The Ru_Rh-O_i pair in rhodium (Rh) (space group Fm-3m) (108 atoms in the defect-free supercell) was studied in RPBE on rescaled r2SCAN geometries (remark: not checked against measurements), where its binding energy of the lowest-energy configuration found (positive = attractive) equals 0.138 eV.